Formula  Space group  Functional  Result
W2Re2SSe7  P3m1  r²SCAN+D3(BJ)  density 9.173 g/cm³; mean distance to the nearest neighbour 2.501 Å; lattice constant a 3.287 Å; lattice constant c 25.63 Å; mean distance from the W site to its 6 nearest neighbours 2.504 Å
PbCdS₂  P3m1, #156  PBE  density 5.216 g/cm³; mean distance to the nearest neighbour 2.635 Å; lattice constant a 4.242 Å; lattice constant c 7.840 Å; mean distance from the S site to its first shell of neighbours 2.667 Å